Computed values

formula & symmetry & theory & result \\
\hline
NiZr₂GeSi & C2/m & DFT (r2SCAN) & E_form -0.89 eV atom⁻¹ \\
TiPd6In5 & Cmmm & DFT (r2SCAN) & lightness (L*) 82; a* (CIELAB colour) -1; b* value 10; C* 10 \\
Au₄Sr₃Ba₂ & P2₁/c & DFT (r2SCAN) & ρλ figure of merit along the worst transport axis 43.2 ×10⁻¹⁶ Ω m² \\
URbCs₂Se₄ & P2/m & r2SCAN+rVV10 shifted to the HSE06 gap & long-wavelength refractive index 2.23; high-frequency relative permittivity 4.96; real refractive index (589 nm) 2.46; birefringence in the long-wavelength limit 0.247; Δn(589 nm) 0.390; energy at which direct absorption first reaches 1 per micrometre 1.88 eV \\